DFT results

derived from AMSET without the carriers' screening of phonons (r2SCAN's bands fitted to HSE06's, with spin-orbit coupling), and from the phonons' Boltzmann equation (r2SCAN+rVV10) run on NaBiTeSe (space group #160), temperature: 300 finished: dimensionless figure of merit at 300 K, optimised over hole concentration, using the computed phonon thermal conductivity = 0.22
HSE06 hybrid DFT run on In4C6Te5 (space group #143) (remark: without spin-orbit coupling) finished: calculated E_gap = 0.05 eV
r2SCAN meta-GGA run on BaGe3 (space group P63/mmc) finished: E_f = -0.39 eV atom⁻¹
r2SCAN+U run on LuCu6Ta7O22 (space group #5) finished: shear elastic modulus = 49 GPa, Young modulus = 137 GPa
r2SCAN meta-GGA run on Zr3ON3 (space group #217) finished: shear elastic modulus = 93 GPa, Young modulus = 231 GPa
r2SCAN meta-GGA run on MgSi(BO3)2 (space group #148) finished: E_f = -2.78 eV atom⁻¹
DFT (PBEsol) run on ZrTa2Nb5 (space group #139) finished: bulk modulus = 174 GPa
HSE06 hybrid DFT run on L-SbOF finished: net magnetization = 0.00 μB/atom
HSE06 hybrid DFT run on ZnBe3Se4 (space group #215) finished: calculated direct band gap = 3.56 eV, calculated Eg^SOC = 3.41 eV, density = 4.58 g cm⁻³, energy relative to competing phases = 31 meV atom⁻¹
HSE06 hybrid DFT run on K2Cu3O2Cl (space group #166) finished: calculated E_gap = 3.15 eV
HSE06+D3 run on 4H-SnS2 finished: atomic volume = 21.8 Å^3/atom
r2SCAN meta-GGA run on MgPt3O6 (space group #65), temperature: 300 finished: lattice thermal conductivity along [001] at 300 K obtained by solving the BTE with r2SCAN force constants = 37.49 W/mK
r2SCAN meta-GGA run on Ra4Ba4PtHf7O24 (space group #164) finished: E_f = -3.36 eV atom⁻¹
r2SCAN, from the optical spectrum run on CaYSi4 (space group #119) finished: ωp,intra = 4.66 eV
r2SCAN meta-GGA run on Fe3Se (space group #129) finished: density = 6.45 g cm⁻³, atomisation energy per atom = 4.21 eV atom⁻¹, density of states at the Fermi level = 0.548 per eV per atom
r2SCAN meta-GGA run on c-BP finished: bulk modulus = 169 GPa [experiment: bulk modulus 175 GPa (polycrystal, 298 K)]
r2SCAN meta-GGA run on CaYIr3Pt (space group #160) finished: atomic volume = 18.0 Å^3/atom
r2SCAN meta-GGA run on Pd2Ga2O7 (space group #10) finished: net magnetization = 0.00 μB/atom
TASK run on TiSn2O4 (space group #135) finished: calculated energy difference ΔEg between the smallest direct and fundamental band gaps in TASK = 0.05 eV
r2SCAN+U run on Ti4O5 (space group I4/m) finished: E_f = -2.90 eV atom⁻¹
r2SCAN+rVV10 run on CrVO2(OH)2(11-1) surface (space group #14) finished: surface energy per unit area = 1.43 J m⁻²
r2SCAN+U run on Mn2HF3 (space group #10) finished: density = 3.75 g cm⁻³, energy relative to competing phases = 31 meV atom⁻¹
r2SCAN meta-GGA run on ZnGeN2(010) surface (space group #29) finished: surface energy per unit area = 1.82 J m⁻²
r2SCAN meta-GGA run on Be2Mn2Al3Rh5Se16(011) surface (space group #10) finished: surface energy per unit area = 0.68 J m⁻²
AMSET without the carriers' screening of phonons (r2SCAN's bands fitted to HSE06's, with spin-orbit coupling) run on stannite Cu2ZnSiTe4, temperature: 600, bands: hse06, carriers: holes, doping: 19 finished: μh (AMSET, 600 K) = 119 cm² V⁻¹ s⁻¹, second-best-axis μp at 600 K computed with AMSET = 115 cm² V⁻¹ s⁻¹, polar optical phonon (POP) fraction of intrinsic hole scattering at 600 K = 90 %, Fröhlich scattering rate for holes in the pristine material at 600 K = 29.7 per ps, μh (p = 10¹⁹ cm⁻³, 600 K, AMSET) = 85 cm² V⁻¹ s⁻¹, electrical conductivity σ computed with AMSET for 10¹⁹ cm⁻³ hole doping at 600 K = 136 S/cm
r2SCAN's bands fitted to HSE06's (with spin-orbit coupling) run on In4Se3 (space group #58), temperature: 600, bands: hse06, carriers: electrons, doping: 19 finished: HSE06+SOC band gap of the bands used = 0.59 eV
Boltzmann equation in PET-MAD, on a structure that the potential relaxed and DFT didn't run on HfSi2O3N2 (space group #55), temperature: 300, grain: 20 finished: mean phonon thermal conductivity κph at 300 K and 20 nm grain size from the Boltzmann transport equation with a machine-learned interatomic potential = 7.26 W/mK
r2SCAN meta-GGA run on Ti5B4C3 (space group R-3m) finished: density = 4.71 g cm⁻³, energy relative to competing phases = 17 meV atom⁻¹, atomisation energy per atom = 6.95 eV atom⁻¹, density of states at the Fermi level = 0.13 per eV per atom
r2SCAN+rVV10 run on LaRu3C(110) surface (space group #221) finished: WF = 3.09 eV
r2SCAN+U run on FeTi6SbO16 (space group #12) finished: density = 4.70 g cm⁻³, energy relative to competing phases = 7 meV atom⁻¹
r2SCAN meta-GGA run on RbBiNb4O12 (space group #146) finished: atomic volume = 14.1 Å^3/atom
DFT (PBEsol) run on L10 MgIn finished: E_f = -0.12 eV atom⁻¹